Simulation summary

1. monoclinic ordered W0.5Mo0.5N (Cm): DFT (PBEsol) density of states within about 0.4 eV of the Fermi level 0.397 states/eV per atom
2. MnFeNi2 (P4/mmm), -3% biaxial strain in the (001) plane, other dimensions held: DFT (PBE) density of states within about 0.4 eV of the Fermi level 0.901 states/eV per atom, largest spin moment on one atom 2.913 μB